{"compound": "tetragonal NaIF4", "space_group": "No. 140", "method": "r²SCAN", "5p-projected electron count per I site in the occupied bands": 3.0, "occupied I 5p band center relative to the valence band maximum [eV]": -3.18, "2p-projected electron count per F site in the occupied bands": 5.5, "occupied F 2p band center relative to the valence band maximum [eV]": -3.81}
{"compound": "tetragonal ThCu4Si3", "space_group": "No. 123", "method": "r²SCAN", "6d-projected electron count per Th site in the occupied bands": 3.1, "normalized first moment of the occupied Th 6d projected density of states about EF [eV]": -3.15, "5f-projected electron count per Th site in the occupied bands": 0.5, "normalized first moment of the occupied Th 5f projected density of states about EF [eV]": -2.16, "3d-projected electron count per Cu site in the occupied bands": 9.7, "normalized first moment of the occupied Cu 3d projected density of states about EF [eV]": -3.62}
{"compound": "monoclinic La6Si2AsI3", "space_group": "No. 12", "method": "r2SCAN+rVV10", "4s-projected electron count per As site in the occupied bands": 1.4, "normalized first moment of the occupied As 4s projected density of states about EF [eV]": -10.59, "4p-projected electron count per As site in the occupied bands": 3.7, "normalized first moment of the occupied As 4p projected density of states about EF [eV]": -2.76, "5p-projected electron count per I site in the occupied bands": 5.2, "normalized first moment of the occupied I 5p projected density of states about EF [eV]": -5.41}
{"compound": "monoclinic CH5N7O3", "space_group": "No. 15", "method": "r2SCAN+rVV10", "2p-projected electron count per N site in the occupied bands": 3.1, "occupied N 2p band center relative to the valence band maximum [eV]": -5.36}
{"compound": "rhombohedral YNiRh2Ga4", "space_group": "No. 166", "method": "r²SCAN", "4d-projected electron count per Y site in the occupied bands": 2.1, "normalized first moment of the occupied Y 4d projected density of states about EF [eV]": -2.18, "3d-projected electron count per Ni site in the occupied bands": 8.9, "normalized first moment of the occupied Ni 3d projected density of states about EF [eV]": -2.23, "4d-projected electron count per Rh site in the occupied bands": 8.4, "normalized first moment of the occupied Rh 4d projected density of states about EF [eV]": -2.91}
{"compound": "orthorhombic Na3AgGe", "space_group": "No. 63", "method": "r²SCAN", "4d-projected electron count per Ag site in the occupied bands": 9.8, "normalized first moment of the occupied Ag 4d projected density of states about EF [eV]": -5.01, "4s-projected electron count per Ge site in the occupied bands": 1.6, "normalized first moment of the occupied Ge 4s projected density of states about EF [eV]": -8.26, "4p-projected electron count per Ge site in the occupied bands": 3.9, "normalized first moment of the occupied Ge 4p projected density of states about EF [eV]": -1.71}
{"compound": "PtTeCl", "space_group": "P42/mmc", "method": "r2SCAN+rVV10", "3p-projected electron count per Cl site in the occupied bands": 5.4, "normalized first moment of the occupied Cl 3p projected density of states about EF [eV]": -4.44}
{"compound": "rhombohedral KBe2(BO3)F2", "space_group": "No. 155", "method": "r²SCAN", "3p-projected electron count per K site in the occupied bands": 6.0, "occupied K 3p band center relative to the valence band maximum [eV]": -9.96, "2p-projected electron count per B site in the occupied bands": 1.1, "occupied B 2p band center relative to the valence band maximum [eV]": -4.01, "2p-projected electron count per O site in the occupied bands": 5.0, "occupied O 2p band center relative to the valence band maximum [eV]": -2.63}
{"compound": "PdPt7Bi2P2", "space_group": "I4/mmm", "method": "r²SCAN", "6p-projected electron count per Bi site in the occupied bands": 3.0, "normalized first moment of the occupied Bi 6p projected density of states about EF [eV]": -3.52, "3p-projected electron count per P site in the occupied bands": 3.4, "normalized first moment of the occupied P 3p projected density of states about EF [eV]": -5.25}
{"compound": "monoclinic CaEu2Cu2O6", "space_group": "No. 15", "method": "r2SCAN+U", "2p-projected electron count per O site in the occupied bands": 5.0, "normalized first moment of the occupied O 2p projected density of states about EF [eV]": -2.82}
{"compound": "cubic ScPtCuAl", "space_group": "No. 216", "method": "r²SCAN", "3d-projected electron count per Sc site in the occupied bands": 2.0, "normalized first moment of the occupied Sc 3d projected density of states about EF [eV]": -2.77, "5d-projected electron count per Pt site in the occupied bands": 9.0, "normalized first moment of the occupied Pt 5d projected density of states about EF [eV]": -4.02, "3d-projected electron count per Cu site in the occupied bands": 9.7, "normalized first moment of the occupied Cu 3d projected density of states about EF [eV]": -3.34}
{"compound": "orthorhombic Ni3Pd2Pt3", "space_group": "No. 47", "method": "r²SCAN", "3d-projected electron count per Ni site in the occupied bands": 8.7, "normalized first moment of the occupied Ni 3d projected density of states about EF [eV]": -2.04, "4d-projected electron count per Pd site in the occupied bands": 9.3, "normalized first moment of the occupied Pd 4d projected density of states about EF [eV]": -3.30, "5d-projected electron count per Pt site in the occupied bands": 9.0, "normalized first moment of the occupied Pt 5d projected density of states about EF [eV]": -3.47}
{"compound": "monoclinic ordered Cd0.5Zn0.5Te0.25Se0.75", "space_group": "No. 5", "method": "r2SCAN+rVV10", "5p-projected electron count per Te site in the occupied bands": 5.1, "occupied Te 5p band center relative to the valence band maximum [eV]": -1.91, "4p-projected electron count per Se site in the occupied bands": 5.2, "occupied Se 4p band center relative to the valence band maximum [eV]": -2.44}
{"compound": "tetragonal LaYAu", "space_group": "No. 129", "method": "r²SCAN", "5d-projected electron count per La site in the occupied bands": 2.3, "normalized first moment of the occupied La 5d projected density of states about EF [eV]": -1.10, "4f-projected electron count per La site in the occupied bands": 0.1, "normalized first moment of the occupied La 4f projected density of states about EF [eV]": -1.51, "4d-projected electron count per Y site in the occupied bands": 2.1, "normalized first moment of the occupied Y 4d projected density of states about EF [eV]": -1.78}
{"compound": "monoclinic Hf4Ti2C3S3", "space_group": "No. 15", "method": "r²SCAN", "5d-projected electron count per Hf site in the occupied bands": 3.0, "3d-projected electron count per Ti site in the occupied bands": 2.8, "normalized first moment of the occupied Ti 3d projected density of states about EF [eV]": -3.00, "2p-projected electron count per C site in the occupied bands": 3.4, "normalized first moment of the occupied C 2p projected density of states about EF [eV]": -3.90, "3p-projected electron count per S site in the occupied bands": 4.6}
{"compound": "monoclinic Sc2Co7", "space_group": "No. 12", "method": "r²SCAN", "3d-projected electron count per Sc site in the occupied bands": 2.0, "normalized first moment of the occupied Sc 3d projected density of states about EF [eV]": -2.39, "3d-projected electron count per Co site in the occupied bands": 7.8, "normalized first moment of the occupied Co 3d projected density of states about EF [eV]": -2.75}
{"compound": "orthorhombic CsPtUO6", "space_group": "No. 74", "method": "r²SCAN", "5f-projected electron count per U site in the occupied bands": 2.5, "normalized first moment of the occupied U 5f projected density of states about EF [eV]": -2.18, "2p-projected electron count per O site in the occupied bands": 4.6, "normalized first moment of the occupied O 2p projected density of states about EF [eV]": -2.71}
{"compound": "monoclinic C12H8Cl2MnN4", "space_group": "No. 14", "method": "r2SCAN+rVV10", "3d-projected electron count per Mn site in the occupied bands": 5.2, "occupied Mn 3d band center relative to the valence band maximum [eV]": -1.99, "2p-projected electron count per C site in the occupied bands": 2.4, "occupied C 2p band center relative to the valence band maximum [eV]": -5.74, "2p-projected electron count per N site in the occupied bands": 3.4, "occupied N 2p band center relative to the valence band maximum [eV]": -4.49}
{"compound": "orthorhombic ScTi2Pd3", "space_group": "No. 65", "method": "r²SCAN", "3d-projected electron count per Sc site in the occupied bands": 1.7, "normalized first moment of the occupied Sc 3d projected density of states about EF [eV]": -2.25, "3d-projected electron count per Ti site in the occupied bands": 2.8, "normalized first moment of the occupied Ti 3d projected density of states about EF [eV]": -1.96, "4d-projected electron count per Pd site in the occupied bands": 9.2, "normalized first moment of the occupied Pd 4d projected density of states about EF [eV]": -3.83}
{"compound": "orthorhombic Ba2Pt5Ag5", "space_group": "No. 47", "method": "r²SCAN", "5p-projected electron count per Ba site in the occupied bands": 6.0, "normalized first moment of the occupied Ba 5p projected density of states about EF [eV]": -13.44, "5d-projected electron count per Pt site in the occupied bands": 9.2, "normalized first moment of the occupied Pt 5d projected density of states about EF [eV]": -2.52, "4d-projected electron count per Ag site in the occupied bands": 9.8, "normalized first moment of the occupied Ag 4d projected density of states about EF [eV]": -4.81}
{"compound": "hexagonal BaPt6Ga4", "space_group": "No. 187", "method": "r²SCAN", "5p-projected electron count per Ba site in the occupied bands": 5.9, "normalized first moment of the occupied Ba 5p projected density of states about EF [eV]": -13.08, "5d-projected electron count per Pt site in the occupied bands": 9.0, "normalized first moment of the occupied Pt 5d projected density of states about EF [eV]": -3.53, "4s-projected electron count per Ga site in the occupied bands": 1.2, "normalized first moment of the occupied Ga 4s projected density of states about EF [eV]": -7.18}
{"compound": "monoclinic Ca4PtN", "space_group": "No. 15", "method": "r²SCAN", "5d-projected electron count per Pt site in the occupied bands": 9.6, "normalized first moment of the occupied Pt 5d projected density of states about EF [eV]": -2.95, "2p-projected electron count per N site in the occupied bands": 4.9, "normalized first moment of the occupied N 2p projected density of states about EF [eV]": -2.35}
{"compound": "orthorhombic Tm3Rh3Ga8", "space_group": "No. 71", "method": "r²SCAN", "4p-projected electron count per Ga site in the occupied bands": 2.2, "normalized first moment of the occupied Ga 4p projected density of states about EF [eV]": -3.44}
{"compound": "monoclinic RbCeScCl6", "space_group": "No. 15", "method": "r2SCAN+U", "3d-projected electron count per Sc site in the occupied bands": 1.5, "occupied Sc 3d band center relative to the valence band maximum [eV]": -3.71, "3p-projected electron count per Cl site in the occupied bands": 5.5, "occupied Cl 3p band center relative to the valence band maximum [eV]": -5.51}
{"compound": "rhombohedral Mn4As6S3", "space_group": "No. 160", "method": "r²SCAN", "3d-projected electron count per Mn site in the occupied bands": 5.5, "normalized first moment of the occupied Mn 3d projected density of states about EF [eV]": -3.13, "4s-projected electron count per As site in the occupied bands": 1.8, "normalized first moment of the occupied As 4s projected density of states about EF [eV]": -10.87, "4p-projected electron count per As site in the occupied bands": 3.4, "normalized first moment of the occupied As 4p projected density of states about EF [eV]": -3.25}
{"compound": "tetragonal Au4Sn2GeBi", "space_group": "No. 139", "method": "r²SCAN", "5d-projected electron count per Au site in the occupied bands": 9.6, "normalized first moment of the occupied Au 5d projected density of states about EF [eV]": -4.84, "5s-projected electron count per Sn site in the occupied bands": 1.7, "normalized first moment of the occupied Sn 5s projected density of states about EF [eV]": -7.02, "5p-projected electron count per Sn site in the occupied bands": 2.5, "normalized first moment of the occupied Sn 5p projected density of states about EF [eV]": -3.46}
{"compound": "tetragonal Nb2Ru5CuB2", "space_group": "No. 127", "method": "r²SCAN", "2p-projected electron count per B site in the occupied bands": 2.4, "normalized first moment of the occupied B 2p projected density of states about EF [eV]": -4.49}
{"compound": "tetragonal NiRhPdSn", "space_group": "No. 119", "method": "r²SCAN", "5s-projected electron count per Sn site in the occupied bands": 1.3, "normalized first moment of the occupied Sn 5s projected density of states about EF [eV]": -8.55, "5p-projected electron count per Sn site in the occupied bands": 2.7, "normalized first moment of the occupied Sn 5p projected density of states about EF [eV]": -4.31}
{"compound": "orthorhombic CuMgVO4", "space_group": "No. 63", "method": "r²SCAN", "3d-projected electron count per Cu site in the occupied bands": 9.7, "occupied Cu 3d band center relative to the valence band maximum [eV]": -0.93, "3d-projected electron count per V site in the occupied bands": 3.0, "occupied V 3d band center relative to the valence band maximum [eV]": -5.29, "2p-projected electron count per O site in the occupied bands": 5.0, "occupied O 2p band center relative to the valence band maximum [eV]": -4.72}
{"compound": "rhombohedral BaMo6Te8", "space_group": "No. 148", "method": "r2SCAN+rVV10", "5p-projected electron count per Te site in the occupied bands": 4.4, "normalized first moment of the occupied Te 5p projected density of states about EF [eV]": -3.13}
{"compound": "orthorhombic YSc2Cu4Si4", "space_group": "No. 71", "method": "r²SCAN", "3p-projected electron count per Si site in the occupied bands": 3.4, "normalized first moment of the occupied Si 3p projected density of states about EF [eV]": -3.25}
{"compound": "trigonal Sc9Ga3O2", "space_group": "No. 164", "method": "r²SCAN", "3d-projected electron count per Sc site in the occupied bands": 1.8, "normalized first moment of the occupied Sc 3d projected density of states about EF [eV]": -1.74, "4s-projected electron count per Ga site in the occupied bands": 1.2, "normalized first moment of the occupied Ga 4s projected density of states about EF [eV]": -6.67, "4p-projected electron count per Ga site in the occupied bands": 2.9, "normalized first moment of the occupied Ga 4p projected density of states about EF [eV]": -2.16}